First-principles data

| crystal | system | theory | ionisation energy [eV] |
|---|---|---|---|
| W2MoTe2S2Se2 | freestanding sheet | PBEsol | 5.1 |